| crystal | space group | case | method | remark | result |
|---|---|---|---|---|---|
| Si dangling bond backed by three Si atoms near the interface of SiO2 on Si0.75Ge0.25(001) under strain to Si | - | 0.8 Å into the Si0.75Ge0.25 from interface 2, total charge 0, reaction: Si-F + H2O → Si-OH + HF | HISS | one path at one site in one model; may include a change elsewhere in the stack; not checked against measurements | relative energy of the initial configuration (zero: neutral passivated defect alone + gaseous H2O) 0.66 eV; energy of the transition state with respect to a lone neutral passivated site and a free H2O molecule 1.38 eV; relative energy of the final state (zero = neutral passivated site alone + H2O gas) 0.97 eV |
| gas-phase reaction W(O)HF3 → WOF2 + HF | - | - | PBE0-D3(BJ) | not checked against measurements | heat of reaction at 298 K (ΔH, negative if exothermic) 196.8 kJ mol⁻¹; ΔS(298 K, 1 bar) for the reaction 148 J/(mol K) |
| β-Si3N4(0001) with 6.0 OH/nm² and 6.0 NH/nm² | - | reaction O-[C3H9Si]* + HfCl4 → O-HfCl3* + [C3H9Si]Cl at a full inhibitor layer of (dimethylamino)trimethylsilane (bound by SiMe3(NMe2) + H* → SiC3H9* + C2H7N; 2.0 per nm²), 1.50 nm² of surface per supercell | HSE06-D3(BJ)//r2SCAN+rVV10 | not checked against measurements; the slab has a lower form | transition-state energy relative to the separated reactants 1.34 eV; surface reaction barrier starting from the adsorbed state 1.79 eV; energy of the adsorbed products relative to the separated reactants 0.34 eV; reaction energy including product desorption, relative to the separated reactants 0.64 eV |
| regular In-O bond near the boundary between an amorphous SiO2 layer and its amorphous InGaZnO4 underlayer (model 2) | - | 0.4 Å into the amorphous SiO2 from interface 1, total charge 0, reaction: among the atoms of In-O + H2, a step that breaks H-H and forms In-H and O-H | HISS | one path at one site in one model; not checked against measurements | total-energy change from initial to final state 1.28 eV |
| the gas-phase dissociative ionization e⁻ + MoMe(CO)3 → Mo(CO)3⁺ + CH3 + 2 e⁻ | - | - | CCSD(T)//ωB97X-D3(BJ) | not checked against measurements | 0 K thermochemical limit for the reaction 9.68 eV |
| the gas-phase dissociation GeMeI2 → GeMeI + I | - | - | B2GP-PLYP-D3(BJ)//ωB97X-D3(BJ) | not checked against measurements | BDE(0 K) 1.54 eV |
| Ni2Si (dinickel silicide) | Pnma | Si self-interstitial (Si_i) | RPBE + transition-state theory with r2SCAN vibrations | the same calculation in r2SCAN missed its lab check on diffusion in compounds; its lowest form is Si on Ni's site plus Ni interstitial | log10(D_defect,b / cm² s⁻¹) at 300 °C -7.6 |
| amorphous In-Ga-Zn oxide (In:Ga:Zn = 2:2:1) | - | O atom (bonded to 1 In, 1 Ga and 1 Zn at 1.80 to 2.13 Å), defect-free, quenched sample 6 | r2SCAN with semicore states | such values missed their lab check; a learned potential made the glass | C_Q(¹⁷O) 5.06 MHz |
| a-InGaZnO4 (low density, 4.75 g/cc) | - | O atom (bonded to 2 Ga and 1 Zn; to 1 In, 2 Ga and 1 Zn without the defect; 2.93 Å from the defect) at an O vacancy (charge 0; the missing O was bonded to 2 In and 1 Zn; nearest metals In at 2.1 Å, In at 2.2 Å, Zn at 2.5 Å, Zn at 2.8 Å and Zn at 3.6 Å) | r2SCAN | such values missed their lab check; a learned potential made the glass | C_Q(¹⁷O) 4.40 MHz; quadrupolar asymmetry parameter ηQ 0.40 |
| ScSi (scandium monosilicide) | Cmcm | oxygen displaced off-center from the silicon lattice site | RPBE | not checked against measurements | defect formation energy relative to the lowest-energy O site at the Sc-rich limit where a native defect becomes spontaneous 0.00 eV; defect formation energy relative to the lowest-energy O site at the Si-rich limit where a native defect becomes spontaneous 1.91 eV; formation energy above that of the most favorable O site, for chemical potentials at the middle of their allowed range 0.29 eV |
| electron-attachment-induced dissociation of gaseous LuBr into Br⁻ and a neutral lutetium atom | - | - | B2GP-PLYP-D3(BJ)//ωB97X-D3(BJ) | not checked against measurements; includes a large, rough spin-orbit shift; an atom's spin-orbit lowering may be too small | 0 K thermochemical limit for the reaction 1.83 eV |
| hydroxylated hexagonal La2O3(0001) surface at a coverage of 10.0 OH nm⁻² | - | surface O atom (bonded to 2 La, and to Hf of the adsorbate; 0.2 Å below the adsorbate-free surface's top heavy atom; one of 2 alike) beside the adsorbed product of the step O-H* + O-Hf(NMe2)3* → (O)2Hf(NMe2)2* + HNMe2 (earlier: Hf(NMe2)4 binds at O-H and loses NMe2 as HNMe2), coverage = 0.83/nm2 | r2SCAN ΔSCF on r2SCAN+rVV10 geometries | its lab check passed, but had no case like this; one of several forms of this termination; the surface is metastable, as it has a lower form; the substrate's O line converged slowly; the product may have lower forms | initial-state part of BE(O 1s) − BE(substrate O 1s) 0.13 eV |
| bare (100) face of TiN | - | reaction Ru(tmm)(CO)3 → Ru(tmm)(CO)2* + CO* (Ru(tmm)(CO)3 = tricarbonyl(trimethylenemethane)ruthenium) at a full inhibitor layer of benzenethiol (bound by PhSH → C6H5S* + ½ H2; 2.8 per nm²), 1.78 nm² of surface per supercell | optB88-vdW//r2SCAN+rVV10 | not checked against measurements; a higher saddle may lie on the way; from a constrained structure, not a true saddle; its electronic state is in doubt; other bonds change too | surface reaction barrier starting from the adsorbed state 1.21 eV |
| HNEt2 adsorbed on hydroxylated α-Al2O3(0001), with 15.3 bridging OH per nm² | - | molecular adsorbate, areal density 0.73 nm⁻² | r2SCAN+rVV10 | - | deformation energy of the surface 0.07 eV; adsorbate preparation energy 0.05 eV; E_int between the deformed adsorbate and surface -0.85 eV; Ec^nl contribution to E_ads -0.33 eV |
| Au2P2Pb | Cmcm | after r2SCAN structural relaxation, unit cell with a < c < b | r2SCAN + Boltzmann transport with a constant relaxation time | this method missed its lab check on Hall coefficients for a constant mean free path | 295 K ordinary Hall coeff. (low field, B along a, − for electrons, + for holes) 3.82 ×10⁻¹⁰ m³/C; ordinary low-field Hall coefficient RH for B ∥ b at 295 K (negative for electrons) -1.52 ×10⁻¹⁰ m³/C; 295 K low-field ordinary Hall coefficient (B along c, electrons negative, holes positive) 0.221 ×10⁻¹⁰ m³/C; ordinary RH at 295 K (low-field limit, directional average, negative if electron-like) 0.840 ×10⁻¹⁰ m³/C |
| coherent epitaxial Al film on Ir(111) | - | - | r2SCAN+rVV10 | this method missed its lab check on wetting | formation energy per atom of monolayer 1 relative to the unstrained bulk metal (negative = wetting) -1.08 eV; energy cost per atom of growing monolayer 2 from strain-free bulk metal -0.24 eV; energy cost per atom of growing monolayer 3 from strain-free bulk metal 0.13 eV; γ(1 ML/substrate) − γ(bare substrate), with μ_metal = E_bulk -2.72 J/m2; monolayer binding energy per adatom, relative to atoms in vacuum, for the first ML (> 0 if bound) 4.82 eV; energy change per atom on swapping the first monolayer with the substrate's outermost layer -0.72 eV |